We ran HISS on an O vacancy with added Cl near the interface of amorphous SiO2 on amorphous InGaZnO4 (1.2 Å into the amorphous InGaZnO4 from interface 2) (remark: one site in one model; shallow levels aren't counted) and found that its stable charge state across the a-InGaZnO₄ band gap is 1 e.